Calculated properties

formula, case, theory, remark, Bader charge on the reacting O atom in the transition state [e], Bader charge on the reacting In atom in the transition state [e]
α-cristobalite SiO2(101) with 4.9 single silanols per nm², "reaction O-In(NMe2)2* + NH3 → O-In(NH2)(NMe2)* + HNMe2 (co-reactant's ligand exchange; following O-H* + In(NMe2)3 → O-In(NMe2)2* + HNMe2; the grafted In is bonded to one O and one OH of the surface), 1.63 nm² cell", r2SCAN+rVV10, the saddle covers only a later part of the step; the starting surface has a lower form; charges from the smooth valence density, -1.52, 1.70